Calculated properties

When the (10-10) surface of Ti2WO6 (P-31m) (ending in TiO2 over WO2) is calculated with r2SCAN, the isotropic surface stress f (tensile positive) is 0.2 N/m.